DFT results

Calculations on the band of the C-H stretch of CH3 bonded to C (the higher in wavenumber of 2 such; one mode per cell) at the reacting site before the step Et* + H* → C2H6 (earlier: C2H6 dissociates at a bond to H) on clean Mo(110) surface (cell covering 1.1 square nanometres) with r2SCAN+rVV10 yield a mean bond length ⟨r⟩ of the stretching bonds of 1.092 angstrom and a bond-parallel Cartesian force constant k_∥ between the two bonded atoms of 30.4 eV/Å². Calculations on the 102 O atoms in a-In–Ga–Zn–O with cation ratio In:Ga:Zn = 3:2:1 (quenched, defect-free, sample ID 7) with HSE06 on r2SCAN geometries (remark: such values missed their lab check; a learned potential made the glass) yield a mean absolute ¹⁷O quadrupolar coupling constant C_Q over all sites of 3.88 MHz, a mean absolute value of C_Q (e²qQ/h) for ¹⁷O at the 51 sites bound to 3 metal centres of 5.03 MHz and a mean absolute value of C_Q (e²qQ/h) for ¹⁷O at the 51 sites bound to 4 metal centres of 2.73 MHz. With r2SCAN+rVV10//rev-vdW-DF2, we obtain for the reaction Ni(CO)* → Ni* + CO* on Ni/Si-terminated NiSi(010) (axes b < a < c) (remark: the same calculation in rev-vdW-DF2 missed its lab check; the surface itself rearranges; no saddle was found on the path) an energy barrier of the proposed pathway from the adsorbed reactant of 0.54 eV. With ωB97X-D3(BJ), we obtain for an intermediate of the gas-phase ligand exchange Ti(N(CH3)2)3Cp + AlH3 → TiH(N(CH3)2)3 + AlH2Cp (singlet, with both the reactant and the product bonds) a distance between the Al and C atoms that become bonded in the reaction of 2.08 angstrom and a Mayer bond order for the aluminum–carbon bond established in the course of the reaction of 0.91. With HSE06-D3//r2SCAN+rVV10, we obtain for SiH3(NMe2) adsorbed on InP(100)-(2×2), ending in P dimers with one H each (adsorbed without dissociation, 0.72/nm²) (remark: not checked against measurements) an adsorption energy E_ads (negative = exothermic) of -0.65 eV. With HSE06, we obtain for an adatom of Cl on the S face on free-standing monolayer WSSe (Janus 2H) (remark: such values missed their lab check) an E(+1/0) - E_VBM of 0.37 eV, an E_CBM - E(+1/0) of 1.87 eV, a position of the +1/0 defect transition level relative to E_vac of -5.44 eV, an E(0/−1) - E_VBM of 1.40 eV, an E_CBM - E(0/−1) of 0.84 eV and a position of the 0/-1 defect transition level relative to E_vac of -4.41 eV. With r2SCAN+rVV10, we obtain for a wurtzite Al0.67Sc0.33N(0001) film sandwiched between Ti-terminated TiN(111) electrodes under short-circuit conditions (8 cation planes thick, ordered alloy with zigzag chains of the rarer cation, rock-salt TiN strained to fit the film, abrupt single-domain model, with Hf in place of all the outermost cations at its top interface, polarized away from the top interface, at the interface that the polarization points away from) (remark: not checked against measurements; the electrode is strained by up to 5.6%) a number of contacts per unit area between film N and electrode Ti atoms of 25.3 per nm², a minimum d(N–Ti) across the interface (film N, electrode Ti) of 2.01 angstrom, an avg. contact length, film N to electrode Ti of 2.17 angstrom, a number of contacts per unit area between film Hf and electrode Ti atoms of 43.4 per nm², a minimum d(Hf–Ti) across the interface (film Hf, electrode Ti) of 2.85 angstrom and an avg. contact length, film Hf to electrode Ti of 3.38 angstrom. Calculations on gaseous NiMe2(cod) (name: (1,5-cyclooctadiene)dimethylnickel) with r2SCAN-D4//ωB97X-D3(BJ) (remark: not checked against measurements; the double hybrid and the other functionals disagree) yield a VIE of 6.97 eV and an AEA of 0.26 eV. Calculations on an individual S atom on the (0001) surface of Ti with transition-state theory on RPBE (remark: the same calculation in r2SCAN+rVV10 missed its lab check on barriers; the prefactor is assumed, and may be tenfold off) yield a single-path hopping rate in the most favorable direction at 25 °C of 1e+10 s⁻¹, a single-path hopping rate in the most favorable direction at 100 °C of 4.6e+10 s⁻¹ and a single-path hopping rate in the most favorable direction at 250 °C of 2.8e+11 s⁻¹. Calculations on Si on Ga's site next to Ti on Ga's site in beta-Ga2O3 (space group C2/m) (charge +1, spin 1/2, on the Ga site with 4 O at a mean 1.84 Å and the Ga site with 6 O at a mean 2.00 Å, about Cs symmetry, nucleus: Ga with 4 O at 1.83 to 1.87 Å, 3.46 Å from the atom with the most spin, mean of 2 alike) with PBEsol on HSE06 geometries (remark: rough, as it's sensitive to the k-mesh; the isotropic part lacks core polarization) yield a gallium-69 contact hyperfine constant of 5.10 MHz and a ⁶⁹Ga anisotropic hyperfine parameter b (A∥ = a + 2b) of 0.32 MHz. Calculations on the N_O defect in θ-alumina (O site with Al coordination number 3 and average bond distance 1.79 Å, supercell moment 1 μB for charge 0, 0 μB for charge -1, metastable atomic arrangement for charge -1) with HISS + one-dimensional multiphonon theory with HSE06 coupling (remark: depends on where the coupling is taken; such values missed their lab check badly, and real capture can be far faster) yield an electron capture cross section by direct multiphonon emission at 300 K for the defect in charge state 0 of 1.5e-23 cm². With DD-PBE0 on HSE06 geometries, we obtain for Mn on Ti's site in rutile TiO2 (space group P42/mnm) (charge -2, spin 5/2, about D2h symmetry, nucleus: Mn with 6 O at 2.07 to 2.11 Å, part of the defect and with the most spin) (remark: transition-metal guests' couplings missed their lab check; the orbital term is left out, and may be large) an isotropic part of the manganese-55 hyperfine interaction of -143 MHz and a uniaxial hyperfine parameter b of manganese-55 (defined by A∥ = a + 2b) of 0.92 MHz.